Compound  Case  Theory  Shortest bond length between an Sn atom of the adsorbate and an N atom of the surface [Å]  Shortest bond length between an N atom of the adsorbate and an Ga atom of the surface [Å]  Maximum adsorption-induced Sn–N bond length change [Å]  Maximum adsorption-induced C–N bond length change [Å]  Maximum adsorption-induced C–H bond length change [Å]
Sn(NMe2)4 adsorbed on bare GaN(10-10)  molecular adsorption, coverage 1.01 nm⁻²  r²SCAN+rVV10  2.12  1.96  0.352  0.029  -0.010